hybrid DFT (HSE06) predicts that a (001)-cut slab of Hf2Pd2Au (thickness: approx. 10 Å, indexing: ordered cell, substitution: Cu for outermost Au) has a calculated band gap Eg of 0.00 eV. BLYP gives a (100) film of Pt4NiCu5 (about 13 Å thick (on the ordered crystal's own axes), with Co for the outermost Cu) a net magnetic moment μ of 0.35 μ_B/atom. hybrid DFT (HSE06) predicts that Cd substituting for Zn in ZnMn2Te4 (space group I41/amd) (1 in 4) has a substitutional energy of 0.10 eV. r²SCAN+D3(BJ) predicts that the point defect S_O (next to 1 Ca, 1 Te and 1 Zr) in CaZr2TeO8 (space group Cmmm) (1-in-16 replacement) (remark: doubtful: the cell isn't fully relaxed) has a calculated largest spacing between adjacent energy levels near the Fermi level of 2.413 eV and a calculated HOMO-LUMO energy gap ΔEHL of 2.413 eV.